DFT results

1. D022 Pd₃Ta (I4/mmm, no. 139), substitutional Zn impurity at the Pd site (Zn_Pd) (site 1 of 2), 1 out of 27: MACE-MPA-0 (machine-learned potential) substitution energy 0.45 eV
2. HgIn₂Te₂ (P1̄, no. 2), substitutional Pb impurity at the In site (Pb_In) (next to 2 Hg and 4 Te), 1 out of 12: DFT-LDA (remark: doubtful: it includes the strain energy of another functional's geometry) substitution energy 0.12 eV
3. Cu2SbTe3 (Cc), Co substituting for Cu (site 1 of 2), 1 in 12: DFT (PBEsol) substitution energy 0.24 eV
4. Sn₇Ru₃ (Im3̄m, no. 229), substitutional Si impurity at the Sn site (Si_Sn) (7-fold site), 1 out of 28: DFT (PBEsol) substitution energy 0.06 eV